{"compound": "CsAlSiO4", "space_group": "P31c", "method": "r²SCAN", "density ρ [g/cm^3]": 3.69, "energy relative to competing phases [meV/atom]": 23, "cohesive energy [eV/atom]": 5.90}
{"compound": "TmAlO3 perovskite", "method": "r²SCAN", "formation energy from the elements [eV/atom]": -3.70}
{"compound": "Li4TlSbO6", "space_group": "C2/m", "system": "(010) face", "method": "band alignment in G0W0 (on r2SCAN's bands)", "G0W0 ionization potential of the most stable surface [eV]": 7.07, "EA (G0W0) [eV]": 3.70}
{"compound": "CuBr–35% CuI solid solution with 10^17.9 cm⁻³ Li doping, grown at 230 °C (anion share 1)", "method": "HSE (33% exact exchange) defect energies with mass action", "remark": "an upper limit", "log10 of the compensating charge concentration in cm⁻³": 12}